When wurtzite ZnO doped with Si (2.08% of cation sites), charge-compensated by cation vacancies (2.08% of cation sites) (zero external stress, single Zn46SiO48 SQS cell, lowest-lying free (unconstrained) switching path found, 48-f.u. cell) is calculated with r2SCAN+rVV10, the volume per cation site (at the transition state) is 23.78 Å³, the c/a ratio (at the transition state) is 1.602 and the calculated band gap (at the transition state) is 1.2 eV. When rock salt GaN with Be on 8.33% of the cation sites and Zr on 8.33% of the cation sites (stress-free, one quasi-random Ga40Be4Zr4N48 cell) is calculated with r2SCAN+rVV10, the volume per cation site is 19.21 Å³.